DFT results

At the DFT-HSE06 level, GaAlSc$_3$N$_5$ in Imm2, no. 44 shows a volume of 10.4 Å³ per atom.

According to DFT-PBEsol, AlInPt$_6$ in P4/mmm, no. 123 has a lowest optical phonon at the zone centre (negative if imaginary) of 73.56 cm⁻¹.